Calculated properties

Ta on W's site in free-standing monolayer WS2 (2H) under 4% biaxial tension by HSE06 (remark: depends on the cell's size; such values missed their lab check) => ε(+/0) − Ev -0.23 eV, Ec − ε(+/0) 1.61 eV, vacuum-aligned ε(+1/0) -6.12 eV
cubic scandium sesquioxide, vacancy–Al defect pair (Vac_Sc–Al_Sc), lowest-energy structure taken separately for each charge by r2SCAN (remark: the pair may not be bound; its two charges lie on unlike sites or axes; not checked against measurements) => ε(0/3-) − Ev 1.15 eV, d(ET − EV)/dp, 0/-3 level 14 meV/GPa, shift per unit pressure of the (0/-3) trap depth measured from the conduction band edge, EC − ET -6 meV/GPa
ordered Mg0.125Zn0.875Se [F-43m], I substituting for Se, ordered alloy, 16e site, 4 Zn neighbours at a mean 2.47 Å by DD-RSH-CAM + a hydrogenic model with r²SCAN's band mass (remark: this method missed its lab check) => ε(+/0) − Ev 3.18 eV, Ec − ε(+/0) 0.02 eV
orthorhombic strontium bismuth tantalum oxide [Cmc2_1], Au substituting for Bi by G0W0 from r²SCAN + r²SCAN relaxation energies (remark: spin-orbit coupling matters here, and is left out; less sure for a partly filled d or f shell; the host's gap is unsure; not converged with the cell's size; not checked against measurements) => ε(0/2-) − Ev 2.58 eV
rhodium interstitial in amorphous Si2N2O, lowest-energy site per supercell, averaged over supercells by DD-PBE0 on r²SCAN geometries (remark: not checked against measurements; a learned potential made the glass; the guest binds to a flaw of the glass in some cells; inside a band) => ε(3+/2+) − Ev -0.14 eV
monoclinic ZrO2 [P21/c], Cu on Zr's site, net spin 3 μB at charge +2 and 2 μB at charge +1 by HSE06 (remark: the same atoms are lower as another defect; the spin is unsure; the host itself traps this carrier about as well) => ε(2+/+) − Ev 0.30 eV, Ec − ε(2+/+) 4.99 eV
3R-moly disulfide [R3m], Ce substituting for Mo by DD-RSH-CAM (remark: less sure for a partly filled d or f shell; not checked against measurements) => ε(-/2-) − Ev 0.33 eV, Ec − ε(-/2-) 1.00 eV
Al8SbAs7 [F-43m], Se on Sb's site, an ordered alloy by HSE06 + a hydrogenic model with r²SCAN's band mass (remark: this method missed its lab check) => ε(+/0) − Ev 1.63 eV, Ec − ε(+/0) 0.03 eV
alpha-gallium mononitride, F–Sn defect pair (F_i–Sn_Ga), lowest-energy structure taken separately for each charge by DD-r²SCAN (remark: not checked against measurements) => ε(+/0) − Ev 0.44 eV, d(ET − EV)/dp, +1/0 level -20 meV/GPa, shift per unit pressure of the (+1/0) trap depth measured from the conduction band edge, EC − ET 57 meV/GPa
wurtzite zinc monoxide [P6_3mc], vacancy–Ag defect pair (Vac_Zn–Ag_Zn), N↑ − N↓ equivalent to 0 μB at q = -1 and 1 μB at q = -2 by HISS (remark: this method missed its lab check) => ε(-/2-) − Ev 1.36 eV, Ec − ε(-/2-) 2.10 eV
HfZrO4 [Pc], Ag on Hf's site, net spin 2 μB at charge +1 and 1 μB at charge 0, in a metastable form at charge 0 by HISS (remark: the same atoms are lower as another defect; the host itself traps this carrier about as well; this method missed its lab check) => ε(+/0) − Ev 1.08 eV, Ec − ε(+/0) 5.41 eV
zinc blende cadmium(II) telluride, Cd vacancy defect, N↑ − N↓ equivalent to 1 μB at q = -1 and 0 μB at q = -2 by HISS (remark: one charge is never the lowest (negative U); this method missed its lab check) => ε(-/2-) − Ev 0.58 eV, Ec − ε(-/2-) 1.26 eV
β-gallium sesquioxide, vacancy–Li defect pair (Vac_O–Li_Ga), 6 O around the Ga site (mean 2.00 Å) and 3 Ga around the O site (mean 1.87 Å), M = 1 μ_B for charge -1, 0 μ_B for charge -2, charge -1 in its metastable form by r2SCAN (remark: one charge is never the lowest (negative U); this method missed its lab check) => ε(-/2-) − Ev 1.72 eV, Ec − ε(-/2-) 1.30 eV
cubic yttrium sesquioxide [Ia-3], Bi substituting for Y, 6-coordinate Y site, mean Y–O bond length 2.28 Å, spin-only moments 1 μB (charge -3) and 0 μB (charge -4) by r2SCAN (remark: one charge is never the lowest (negative U); it has rearranged away from the named sites; the same atoms are lower as another defect; this method missed its lab check) => ε(3-/4-) − Ev 4.45 eV, Ec − ε(3-/4-) 0.22 eV
CuAu-I Ga0.5Al0.5As, K substituting for Al, alloy with an ordered atomic arrangement by HSE06 => ε(-/2-) − Ev 0.98 eV, Ec − ε(-/2-) 0.86 eV
zinc-blende InP [F-43m], Mg on In's site next to a vacancy of P, in its lowest form at each charge by DD-r²SCAN => ε(2+/0) − Ev 0.41 eV, d(ET − EV)/dp, +2/0 level -107 meV/GPa, shift per unit pressure of the (+2/0) trap depth measured from the conduction band edge, EC − ET 194 meV/GPa
O_i defect in amorphous In-Ga-Zn oxide, cation ratio In:Ga:Zn = 1:2:1, at a site where it rests at charge 0 as a peroxide ion, with O bonded to Ga at 1.93 Å, Zn at 1.99 Å, and O bonded to Ga at 1.84 Å by HSE06 (remark: a learned potential made the glass; not checked against measurements, and a related check on crystals missed; one site in one model) => ε(0/2-) − Ev 1.70 eV
zinc blende boron nitride, vacancy–Si defect pair (Vac_B–Si_B), lowest-energy structure taken separately for each charge by r2SCAN (remark: not checked against measurements) => ε(-/2-) − Ev 2.44 eV, d(ET − EV)/dp, -1/-2 level 6 meV/GPa, shift per unit pressure of the (-1/-2) trap depth measured from the conduction band edge, EC − ET -3 meV/GPa
rhombohedral Bi2Te3 [R-3m], interstitial Ti by DD-RSH-CAM (remark: a lower state may be missing; spin-orbit coupling matters here, and is left out; less sure for a partly filled d or f shell; a charge may not be stable; this method missed its lab check) => ε(3+/2+) − Ev 0.08 eV, Ec − ε(3+/2+) 0.62 eV
zinc blende carborundum, Al–Al defect pair (Al_Si–Al_Si), lowest-energy structure taken separately for each charge by HSEsol (remark: the pair may not be bound; not checked against measurements) => ε(-/2-) − Ev 0.88 eV, d(ET − EV)/dp, -1/-2 level 3 meV/GPa, shift per unit pressure of the (-1/-2) trap depth measured from the conduction band edge, EC − ET -5 meV/GPa
magnesium interstitial in amorphous Na2Si2O5, lowest-energy site per supercell, averaged over supercells by DD-PBE0 on r²SCAN geometries (remark: not checked against measurements; a learned potential made the glass; a charge between them is left out, as it didn't stay on the guest) => ε(2+/0) − Ev 6.07 eV
ordered Mg0.25Zn0.75Se [P-43m], Zr substituting for Mg, alloy with an ordered atomic arrangement by G0W0 from r²SCAN + r²SCAN relaxation energies (remark: less sure for a partly filled d or f shell; the host's gap may be too narrow; not converged with the cell's size; not checked against measurements) => ε(2+/+) − Ev 1.90 eV
BiSbTe3 [P2/m], Pt substituting for Bi, alloy with an ordered atomic arrangement by r²SCAN+rVV10 with HSE06 band edges (remark: an unsure finite-size correction; spin-orbit coupling matters here, and is left out; less sure for a partly filled d or f shell; a charge may not be stable; this method missed its lab check) => ε(+/0) − Ev 0.36 eV, Ec − ε(+/0) 0.24 eV, ε(0/-) − Ev 0.44 eV, Ec − ε(0/-) 0.17 eV
2H-molybdenum(IV) telluride, Au substituting for Mo by r²SCAN+rVV10 with HSE06 band edges (remark: spin-orbit coupling matters here, and is left out; less sure for a partly filled d or f shell) => ε(+/0) − Ev 0.43 eV, Ec − ε(+/0) 0.76 eV, ε(0/-) − Ev 0.73 eV, Ec − ε(0/-) 0.46 eV